A neutral vacancy on the titanium sublattice (VTi) in TiNbO4 in I-4m2, tetragonal (simulation box of 30 atoms) was studied in PBE (remark: doubtful), where its density of states within about 0.4 eV of the Fermi energy equals 0.157 states/eV per atom.
Zr3TiC4 in Pm-3m was studied in rev-vdW-DF2, where its density of states within about 0.4 eV of the Fermi energy equals 0.166 states/eV per atom.
B20 NiSi in P213 was studied in LAK, where its density of states within about 0.4 eV of the Fermi energy equals 0.333 states/eV per atom.
Within SCAN, Pb substituting for Sb in Ti3Sb in Pm-3n (1 in 8) is found to have a density of states within about 0.4 eV of the Fermi energy of 1.361 states/eV per atom.
Within PW91, Ga2AlN2P in P3m1 is found to have a density of states within about 0.4 eV of the Fermi energy of 0.066 states/eV per atom.
Within PBE+D3(BJ), a neutral P vacancy in Mg4P2Se in P4/mmm (28-atom cell) is found to have a density of states within about 0.4 eV of the Fermi energy of 0.226 states/eV per atom.
Within PBE, V2NbC3 in P-3m1 is found to have a density of states within about 0.4 eV of the Fermi energy of 0.526 states/eV per atom.
FeIrCo12 in R-3, rhombohedral was studied in revTPSS, where its density of states within about 0.4 eV of the Fermi energy equals 1.057 states/eV per atom, its spin polarization near E_F equals -55.98 % and its largest on-site spin moment equals 2.624 μ_B.
Within r2SCAN+rVV10, HfPtSe4 in P-3m1, trigonal is found to have a density of states within about 0.4 eV of the Fermi energy of 0.092 states/eV per atom.
Within LDA, a neutral vacancy on the indium sublattice (VIn) in Cu3Au-type La3In (simulation box of 32 atoms) is found to have a density of states within about 0.4 eV of the Fermi energy of 1.287 states/eV per atom.
Pd was studied in optB88-vdW (remark: doubtful), where its density of states within about 0.4 eV of the Fermi energy equals 1.566 states/eV per atom.
Substitutional lithium (LiAg) in Ag (x_Li = 3.7%) was studied in PBEsol (remark: doubtful), where its density of states within about 0.4 eV of the Fermi energy equals 0.274 states/eV per atom.